Simulation summary

Calculations on the (Mn$_{\mathrm{Ga}}$–O$_{\mathrm{N}}$) defect complex in alpha-gallium mononitride (charge +1, spin 2, about Cs symmetry, nucleus: Ga with 4 N at 1.94 to 1.98 Å, 3.13 Å from the atom with the most spin, mean of 2 alike) with PBEsol on HSE06 geometries (remark: the isotropic part lacks core polarization) yield an isotropic ⁶⁹Ga hyperfine coupling a of 10.7 MHz and an axial ⁶⁹Ga hyperfine coupling b (A∥ = a + 2b) of 0.69 MHz.